According to r2SCAN+rVV10, a (110) slab in vacuum with 10 cation layers cleaved from bulk rock-salt GaN (space group Fm-3m) ((2×2) surface cell of 50 Å², 5 H2O adsorbed per side) (remark: not checked against measurements) has a mean bond length of NH bound to 4 cations (inside the film) of 2.10 Å, a mean Bader charge of NH bound to 4 cations (inside the film) of -1.15 e, a mean bond length of O bound to 4 cations (inside the film) of 2.08 Å and a mean Bader charge of O bound to 4 cations (inside the film) of -1.37 e.